{"formula": "As dopant occupying the Ge position surrounded by 4 Ti and 2 Si within amorphous Ti₀.₃₃(Si,Ge)0.67 in contact with Si₀.₅Ge₀.₅ (site 3 of sample 3)", "xc": "HSE06 (unrelaxed)", "segregation energy relative to the bulk [eV]": -1.16, "n-SBH change [eV]": -0.159}
{"formula": "Al_Si defect coordinated to 1 Ge and 3 Si at site 1 in plane 2 of Si₀.₅Ge₀.₅/a-Ti₀.₆₂(Si,Ge)0.38 junction sample 3", "xc": "HSE06+SOC", "segregation energy relative to the bulk [eV]": -0.62, "n-SBH change [eV]": 0.113}